At the r²SCAN level, Ag2In2TeS3 (C2, #5) shows a shear modulus of 15 GPa and an elastic modulus (E) of 40 GPa.
According to r²SCAN, Y2Cu2Cd (P4/mbm, #127) has a shear modulus of 21 GPa and an elastic modulus (E) of 57 GPa.
According to r²SCAN, Ti4ZnGe7 (I-4m2, #119) has a shear modulus of 85 GPa and an elastic modulus (E) of 205 GPa.
At the r²SCAN level, BaPdAs2 (Cmcm, #63) shows a shear modulus of 26 GPa and an elastic modulus (E) of 69 GPa.
At the r²SCAN level, ScGaN2 (Pna2_1, #33) shows a shear modulus of 60 GPa and an elastic modulus (E) of 160 GPa.
At the r²SCAN level, CaS3O10 (P2_1/c, #14) shows a shear modulus of 20 GPa and an elastic modulus (E) of 48 GPa.
According to r²SCAN, CoNi3Si4 (Pm) has a shear modulus of 92 GPa and an elastic modulus (E) of 237 GPa.
According to r²SCAN+rVV10, TiTaN2 (P4/mmm) has a shear modulus of 182 GPa and an elastic modulus (E) of 463 GPa.
According to r²SCAN, CuAgZn2 (P4/mmm) has a shear modulus of 38 GPa and an elastic modulus (E) of 104 GPa.
At the r²SCAN level, Y11Al20MoO48 (F222, #22) shows a shear modulus of 112 GPa and an elastic modulus (E) of 281 GPa.
According to r²SCAN, Gd2Ni2Al (Immm, #71) has a shear modulus of 35 GPa and an elastic modulus (E) of 92 GPa.
At the r²SCAN level, BaSr2RhO5 (Immm, #71) shows a shear modulus of 61 GPa and an elastic modulus (E) of 156 GPa.
At the r²SCAN+U level, Mg3MoO6 (R3, #146) shows a shear modulus of 80 GPa and an elastic modulus (E) of 204 GPa.
At the r²SCAN level, Ba8In6O17 (C2/m, #12) shows a shear modulus of 37 GPa and an elastic modulus (E) of 97 GPa.
At the r²SCAN level, ZrAs4O12 (Pbcn, #60) shows a shear modulus of 14 GPa and an elastic modulus (E) of 30 GPa.
According to r²SCAN, Mg2TiIr3 (Cmmm) has a shear modulus of 100 GPa and an elastic modulus (E) of 255 GPa.